Task: estimate the GW (G0W0 from r²SCAN) result for Zn₂Sn₂S₃Se (space group R3m).
Answer: calculated E_g (direct) 1.078 eV

Q: What does evGW0@r²SCAN give for indium orthovanadate (space group P2/c) (in the InTaO₄ lattice)?
A: The calculated E_g (direct) is 3.155 eV.